Calculated properties

Formula & Space group & System & Functional & Remark & Result \\
\hline
bare monoclinic HfO$_{2}$(001) substrate & - & ordered monolayer of the carboxylic acid C13H26O2 (R-COOH → RCOO* + H*, R = dodecyl, H* on a surface anion) & rev-vdW-DF2 & this kind of calculation missed its lab check; at one density or more, includes a rearrangement of the surface & more stable of the coverages 2.53 and 3.79 by energy per molecule 2.53 molecules/nm² \\
CHCCHC(ads) → CHCCC(ads) + H(ads) on Al-terminated θ-phase CuAl$_{2}$(001) & - & - & harmonic transition-state theory on r²SCAN+rVV10//rev-vdW-DF2 & the same calculation in rev-vdW-DF2 missed its lab check on barriers; the surface itself rearranges & log10(k$_{f}$/s⁻¹) at 200 °C 2.7; log10(k$_{f}$/s⁻¹) at 300 °C 4.6; log10(k$_{f}$/s⁻¹) at 400 °C 6.0 \\
F on O's site in amorphous Ga-Zn oxide (Ga:Zn = 2:1) & - & at an O site originally bonded to Ga at 1.83 Å, Ga at 1.94 Å, Zn at 2.09 Å, Fermi level at the conduction band minimum, against ½F2 and ½O2 & r2SCAN & a learned potential made the glass; not checked against measurements; one site in one model & defect formation energy, q = +1 -0.61 eV; defect formation energy, q = -1 0.86 eV \\
HCl adsorbed on Mo(110) precovered with 8.9 Cl per nm² & - & 1.12 nm² cell & rev-vdW-DF2 & this method missed its lab check on clean surfaces; an adsorbed state may be short-lived; it binds differently on the clean surface & ΔΔE_ads vs. clean surface (positive = weaker binding) 0.17 eV \\
Ge–Ge bond cleavage by water in the Ge cluster model GeH(GeH$_{3}$)F-GeH$_{3}$ in the aqueous phase & - & neat H₂O, associative path, 3 added explicit H₂O & ωB97M-V/SMD//B3LYP-D4 & this method missed its lab check; ωB97M-V's barriers for Ge and SiGe are far above those from measured etch rates & contribution of the gas-phase electronic energy to Δ‡G at T = 25 °C 154.0 kJ mol⁻¹; ΔΔG‡_solv (continuum model, 25 °C) -47.3 kJ mol⁻¹; contribution of the zero-point energy change to the free energy of activation at 25 °C -8.7 kJ mol⁻¹; thermal enthalpy term ΔH‡_therm of the Gibbs energy of activation at 25 °C -0.3 kJ mol⁻¹; entropic contribution (−TΔS‡) to the Gibbs free energy of activation at 25 °C 44.8 kJ mol⁻¹ \\
interstitial carbon at the commensurate interface between Al$_{3}$Sc(111) and the titanium-terminated TiN(111) surface & - & areal solute density 1/0.87 nm⁻², commensurate 1:4 surface cells, θ = 0°, ε(TiN) = -3.4%, -3.4% & r2SCAN & not checked against measurements; an idealized interface, with no sites tried inside the TiN; the conductor would break within itself first & surface segregation energy of an interstitial solute from bulk Al$_{3}$Sc onto the Al$_{3}$Sc fracture surface (< 0 when bound) -0.65 eV \\
the gas-phase reaction Al(CH3O)I2 → AlHI2 + HCHO & - & - & optB88-vdW//PBE0-D3(BJ) & the same calculation in ωB97M-V missed its lab check on main-group barriers; the saddle lies below the separated products & activation enthalpy ΔH‡ at 298 K, one step 167.7 kJ mol⁻¹ \\
carbon & Fd-3m & As substitutional (AsC), [defect] = 1×10²⁰ cm⁻³, q = +1, ignoring scattering from mobile carriers & HSE06 (partly with r²SCAN force constants) + T-matrix and Boltzmann transport & the same calculation in r2SCAN missed its lab check on dopants that give free carriers; from a small supercell, whose images affect the defect strongly & lattice thermal conductivity (T = 300 K, boundary mean free path Λ$_{b}$ = 20 nm) 64.7 W/(m·K); lattice thermal conductivity (T = 300 K, boundary mean free path Λ$_{b}$ = 100 nm) 177 W/(m·K); lattice thermal conductivity (T = 300 K, boundary mean free path Λ$_{b}$ = 1000 nm) 341 W/(m·K) \\
zinc-blende Si$_{0.5}$Ge$_{0.5}$ & F-43m & substitutional Ni on the Si site (NiSi), atomically ordered alloy, net magnetization 1 μB/cell (q = +1), 2 μB/cell (q = 0) & DD-r²SCAN & the same atoms are lower as another defect; the spin is unsure & mass-weighted lattice relaxation ΔQ between the +1 and 0 charge states 1.46 amu^½ Å; maximum displacement of any atom between the q = +1 and q = 0 geometries 0.06 Å \\
NMe3 adsorbed on bare Ru(0001) & - & undissociated, 0.99 molecules/nm² & vdW-DF2 & the same calculation in r2SCAN+rVV10 missed its lab check & binding energy to the surface (negative if bound) -0.93 eV \\
amorphous indium gallium zinc oxide (In:Ga:Zn = 1:2:1 in atomic ratio) with interstitial oxygen & - & at a site where it rests at charge 0 as a peroxide ion, with O bonded to Zn at 2.08 Å, Ga at 2.17 Å, In at 2.22 Å, and O bonded to Ga at 2.12 Å, In at 2.18 Å & HISS & a learned potential made the glass; not checked against measurements, and a related check on crystals missed; one site in one model & E$_{CBM}$ - E(0/−2) 1.66 eV; E(0/−2) - E$_{VBM}$ 1.84 eV \\
Sn single atom on pristine 1H-phase NbS$_{2}$ monolayer, free-standing & - & - & rev-vdW-DF2 & the same calculation in r2SCAN+rVV10 missed its lab check & maximum binding energy over all sites, relative to the free atom (positive = bound) 4.25 eV; penetration transition-state energy vs. free atom 1.12 eV; energy change on moving one Sn atom from the bulk to its most stable site -0.96 eV; energy relative to bulk Sn at the transition state for passing through 4.41 eV \\
a-SiO$_{2}$ with a surface OH coverage of 4.1 per nm² & - & reaction [C2H3O2]* + HfI4 → I* + [C2H3O2]HfI3 at a full inhibitor layer of acetic acid (bound by AcOH + OH* → C2H3O2* + H2O; 3.4 per nm²), less one molecule per cell,, 1.45 nm² supercell, gas pressure 10 Pa & transition-state theory on HSE06-D3(BJ)//r²SCAN+rVV10 & not checked against measurements; one patch of a glass that a learned potential made; the slab has a lower form; with estimated vibrations & lg(k/s⁻¹) for the reaction starting from the adsorbed state, 250 °C -3.9 \\
hexagonal La2O3 & P-3m1 & Hf migration by the vacancy mechanism, path: the lowest for long-range travel within one plane, on La's site, paired with a vacancy of La, charge -2 & HSE06 & a rival form or path lies close; not checked against measurements & activation volume for migration (positive when the barrier increases with pressure) 16.8 Å^3; slope of migration energy vs. tensile biaxial strain in the (001) plane -203 meV/%; minimum strain derivative of the migration barrier over orientations, uniaxial stress along [100] (tensile strain positive) -151 meV/%; max. dE_m/dε over orientations (uniaxial stress ∥ [100], tensile ε > 0) 162 meV/% \\
CuAu-I ordered In$_{0.5}$Ga$_{0.5}$As & P-4m2 & substitutional Cu on the Ga site (CuGa), ordered alloy, ground-state structure in each charge state & DD-r²SCAN & not checked against measurements & relaxation volume of the defect with charge -2, electron chemical potential at the VBM -4.5 Å^3; defect relaxation volume in charge state -2 at E$_{F}$ = E$_{CBM}$ -36.4 Å^3; slope of defect formation energy vs. (001) biaxial tensile strain, charge state -2, Fermi level at VBM 80 meV/%; slope of defect formation energy vs. tensile strain, uniaxial stress loading along tetragonal [100], charge -2, Fermi level at VBM 39 meV/% \\
germanium & - & Br interstitial migration, path: the lowest for long-range travel, charge +1 & r2SCAN & this method missed its lab check & lowest eigenvalue of the saddle-point elastic dipole tensor relative to the orientation-averaged ground state (positive for lattice expansion) -3.2 eV; ΔP$_{2}$ (ΔP$_{1}$ ≤ ΔP$_{2}$ ≤ ΔP$_{3}$), principal values of the saddle-point elastic dipole minus the orientation-averaged ground-state dipole, positive = expansive 0.4 eV; largest principal value of the saddle-point elastic dipole tensor relative to the orientationally averaged ground-state dipole tensor (positive for lattice expansion) 9.2 eV \\
one Bi atom on free-standing single-layer h-BN with a tetravacancy (one N and its three neighbours) where O replaces each of the 6 rim atoms & - & landing site, 68 atoms in the sheet supercell & r²SCAN+rVV10 & - & absolute HOMO level on the vacuum scale, atom side -4.80 eV; lowest unoccupied level relative to vacuum on the atom side -2.38 eV \\
one Al atom filling a single Ni vacancy 0.1 Å beneath the Ni/Si-terminated (010) facet of NiSi & - & unit cell with b < a < c & rev-vdW-DF2 & - & height of the aluminum atom over the uppermost atoms of the pristine surface 0.45 Å; off-centre displacement of the aluminum atom 0.67 Å; distance from the aluminum atom to its nearest nickel neighbor 2.38 Å; distance from the aluminum atom to its nearest silicon neighbor 2.58 Å; Bader charge on Al 1.31 e; maximum host-atom displacement 0.94 Å \\
bare C54-TiSi2(001) & - & surface Ti atom (bonded to H and 8 Si, and to C and Al of the adsorbate; 0.1 Å above the adsorbate-free surface's top heavy atom) beside intact adsorbed AlEt3, coverage 0.64 per nm² & RPBE ΔSCF on r²SCAN+rVV10 geometries & its lab check passed, but had no case like this; the thin slab distorts; the surface is metastable, as it has a lower form; its calibration, in a metal, may not carry over & Ti 2p3/2 XPS peak position on a Fermi-referenced binding-energy scale calibrated with one measured line 454.05 eV \\
vacancy-compensated Ga-doped ZrO$_{2}$ (monoclinic, P21/c) with 6.25% Ga on cation sites and 1.56% vacancies on O sites & - & stress-free, Zr$_{30}$Ga$_{2}$O$_{63}$ SQS supercell, one configuration & HSE06 on r²SCAN+rVV10 geometries & not checked against measurements & calculated E$_{g}$ (counting any defect levels) 5.18 eV \\
pair of neutral Sr and Nb atoms in vacuum & - & interaction energy as a fraction of the bare internuclear repulsion, lowest state identified & scalar-relativistic r²SCAN & not checked against measurements & screening function at r = 1.3 Å 0.00328; screening function at r = 1.4 Å 0.00234; screening function at r = 1.5 Å 0.00165; screening function at r = 1.6 Å 0.00114; screening function at r = 1.8 Å 0.000528; screening function at r = 2 Å 0.000214 \\
gas-phase dissociation SiCl3(OiPr) → SiCl3 + OiPr & - & - & r²SCAN-D4//ωB97X-D3(BJ) & not checked against measurements & bond strength (BDE, 0 K) 4.77 eV \\
TiO$_{2}$ (rutile) & - & (001)-oriented film under -1% biaxial strain, space group P42/mnm & LDA & not checked against measurements & strain-induced energy change ΔE from the zero-stress state 7.4 meV per formula unit; average in-plane stress (tensile positive) -4.1 GPa \\
gaseous TaF3⁻ & - & anion of: tantalum trifluoride & ωB97M-V//ωB97X-D3(BJ) & - & ground-state multiplicity 2 \\
Pca21-phase HfO$_{2}$ in which Zr fills adjacent cation planes normal to a in turn, on 25% of the cation sites & - & Hf$_{24}$Zr$_{8}$O$_{64}$ simulation cell under stress-free conditions, homogeneous 180° switching with the roles of the ferroelectric and spacer layers reversed & LDA & not checked against measurements; another path to the same state is lower & energy barrier for polarization reversal 139.7 meV per formula unit \\
Hf$_{0.5}$Zr$_{0.5}$O$_{2}$:Ce (Pca2₁, Ce on 6.25% of cation sites) & - & (111) film with ε$_{xx}$ = ε$_{yy}$ = -2% in the film plane, one quasirandom Hf$_{15}$Zr$_{15}$Ce$_{2}$O$_{64}$ supercell, monodomain, index 1 for the long axis, index 3 for the polarization direction relative to fluorite & LDA & not checked against measurements & stiffness coefficient C11 438 GPa; stiffness coefficient C22 414 GPa; stiffness coefficient C33 385 GPa; stiffness coefficient C23 149 GPa; stiffness coefficient C13 155 GPa; stiffness coefficient C12 194 GPa \\
amorphous indium-zinc oxide (1:3 In:Zn) & - & O atom (bonded to 4 Zn; 3.42 Å from the defect) at an O vacancy holding one H (charge +1; as H on metal; the missing O was bonded to 1 In and 3 Zn; nearest metals Zn at 1.9 Å, In at 2.1 Å, Zn at 2.3 Å, Zn at 2.8 Å and Zn at 3.2 Å) & HSE06 on r²SCAN geometries & such values missed their lab check; a learned potential made the glass & C_Q (e²qQ/h) of ¹⁷O 3.57 MHz \\
Br-adsorbed Si(100) (θ = 5.1 Br/nm², clean starting surface: p(2×2), buckled dimers) & - & reaction HBr(g) → Br(surface) + 1/2 H2(g), simulation cell with a 1.18 nm² cross-section parallel to the surface & rev-vdW-DF2//r²SCAN+rVV10 & r2SCAN+rVV10 missed its lab check on metals & mean reaction energy between zero coverage and this coverage -1.81 eV \\
180° domain wall on (010) in ferroelectric orthorhombic Pca2_1 HfO$_{2}$ with H substituted for O at the wall & - & Pbca-like boundary, tetragonal distortion in antiphase, polar layers in registry, net defect charge +1 e, at reduced coordinates (0.25, 0.75, 0.25) of the nonpolar parent phase, 3-fold O site, one defect every 53 Å² of boundary & PBEsol on r²SCAN+rVV10 geometries & not checked against measurements; uncorrected for its images' field, which can attract the wall & E$_{bind}$ (defect–wall, positive when attractive) 0.001 eV; unsigned energy difference of the defect between the two domains 0.000 eV \\
amorphous InGaZnO$_{4}$ surface at a coverage of 6.9 OH per nm² & - & N atom (in C6H18HfN3; bonded to 2 C and Hf, and to Ga of the surface) of the adsorbed product of the step O-H* + Hf(NMe2)4 → O-Hf(NMe2)3* + HNMe2, at a coverage of 0.86/nm² & r²SCAN on r²SCAN+rVV10 geometries & one small patch, and a learned potential made the glass; the surface is metastable, as it has a lower form; the product may have lower forms & Bader effective charge of nitrogen in the ground state -1.28 e; Bader atomic charge q(N) in the core-hole final state, hole charge counted -1.21 e; adsorbate's uptake of Bader electrons in response to core ionisation (overstates the charge transfer) 0.26 \\
gas-phase dissociation PCl2(NEt2) → PCl2 + NEt2 & - & - & B2GP-PLYP-D3(BJ)//ωB97X-D3(BJ) & not checked against measurements & bond strength (BDE, 0 K) 3.09 eV \\
the gas-phase dissociation InHEt → InH + C2H5 & - & - & B2GP-PLYP-D3(BJ)//ωB97X-D3(BJ) & not checked against measurements & bond strength (BDE, 0 K) 0.87 eV \\